We ran r2SCAN+rVV10 on ZB AlN:Be,O (8.33% of cations replaced by Be, 8.33% of anions by O) (stress-free, one quasi-random Al44Be4N44O4 cell) (remark: the same calculation in HSE06 missed its lab check) and found that its computed energy band gap (counting any defect levels) is 3.75 eV. We ran DD-PBE0 on r2SCAN+rVV10 geometries on rutile-type TiO₂ with 1 Ba and 2 Ta substituted on the Ti sublattice per 8-formula-unit cell (lowest arrangement found, stress-free, space group Cm) (remark: not checked against measurements; the rutile cell is probably only metastable; the rutile cell is partly reconstructed) and found that its computed energy band gap is 4.72 eV. When wz-GaN:Zn,Zr with 16.7% Zn and 16.7% Zr as percentages of all cation sites (stress-free, one quasi-random Ga32Zn8Zr8N48 cell) is calculated with LDA (remark: the same calculation in HSE06 missed its lab check), the computed energy band gap (counting any defect levels) is 1.48 eV. We ran HSE06 on wz-AlN:Li,P with 8.33% Li and 8.33% P as percentages of all cation sites (stress-free, one quasi-random Al40Li4P4N48 cell) (remark: this method missed its lab check) and found that its computed energy band gap (counting any defect levels) is 2.78 eV. We ran LDA on 2D GeS (monolayer, SnS prototype) (at -2% strain along the zigzag axis with the other axis held, relaxed from a polar start) (remark: not checked against measurements) and found that its computed energy band gap is 0.92 eV. We ran PBEsol on zinc blende Al₀.₇₅Sc₀.₂₅N doped with Zr on 18.8% of cation sites, charge-compensated by cation vacancies on 6.25% of cation sites (stress-free, one quasi-random Al24Sc12Zr9N48 cell) (remark: the same calculation in HSE06 missed its lab check) and found that its computed energy band gap (counting any defect levels) is 1.55 eV. When an antiparallel-stacked PtSe₂ bilayer in the AbC AcB configuration (at +4% biaxial strain, sites lettered from the bottom, anions in capitals) is calculated with HSE06 on r2SCAN+rVV10 geometries (remark: not checked against measurements), the computed energy band gap is 0.90 eV. We ran HSE06 on r2SCAN+rVV10 geometries on h-BN-like AlN with 4.17% B substitution on the cation sublattice, layers constrained to be planar (stress-free, one quasi-random Al46B2N48 cell) (remark: this method missed its lab check) and found that its computed energy band gap (counting any defect levels) is 4.44 eV.